DFT results

RhNi3Ag2 in P1
functional: GGA-PBEsol
remark: doubtful: the cells may differ in a second way, such as a distortion that only some of them made, so their differences needn't come from the stated change
length of lattice vector a: 2.679 Å
b: 5.530 Å
c: 5.646 Å
mean nearest-neighbor separation: 2.480 Å
mean separation ⟨d⟩ between nickel and its 12 closest neighbors: 2.621 Å

CaNbPd6 in P4/mmm
functional: r²SCAN
length of lattice vector a: 4.002 Å
c: 8.052 Å

CaZnSi₂O₆ clinopyroxene, iron incorporated on the silicon sublattice, 1 in every 8 substituted
functional: r²SCAN
length of lattice vector a: 9.882 Å
b: 8.905 Å
c: 5.306 Å
mean distance between the dopant and its 4 nearest neighbours: 1.788 Å
relative variation of the volume per atom: 1.199 %

MnCr2GeTe6 in R3, Pb substituting for Cr (site 1 of 2), 1 in 6
functional: GGA-PBEsol
length of lattice vector a: 6.925 Å
c: 18.74 Å
mean distance between the dopant and its 6 nearest neighbours: 3.157 Å
relative variation of the volume per atom: 3.974 %

MgLa2HfO6 in P21/c
functional: HSE
length of lattice vector a: 5.645 Å
b: 5.769 Å
c: 9.820 Å
angle between the a and c axes of the conventional cell: 124.8 degrees

Sn₅Ge₇ in P4̄m2, boron incorporated on the germanium sublattice (site 4 of 4), 1 in every 14 substituted
functional: r²SCAN
length of lattice vector a: 4.195 Å
c: 18.19 Å
mean distance between the dopant and its 4 nearest neighbours: 2.313 Å
relative variation of the volume per atom: -4.069 %

Pb5Sn3SSe7 in Pm
functional: r²SCAN
length of lattice vector a: 7.591 Å
b: 4.297 Å
c: 14.32 Å

ordered W₀.₂₅Mo₀.₇₅S₀.₂₅Te₁.₇₅ in P1, chlorine incorporated on the tellurium sublattice (site 7 of 7), 1 in every 28 substituted
functional: r2SCAN+rVV10
length of lattice vector a: 3.481 Å
b: 6.016 Å
c: 14.49 Å
mean distance between the dopant and its 3 nearest neighbours: 2.481 Å
relative variation of the volume per atom: -1.011 %